* Cp adsorbed on Ir(211) precovered with 5.5 O per nm², supercell area of 1.09 nm²: rev-vdW-DF2 nearest-neighbour C_ads–Ir_surf distance 2.14 Å, d_max(C-C) within the adsorbate 1.48 Å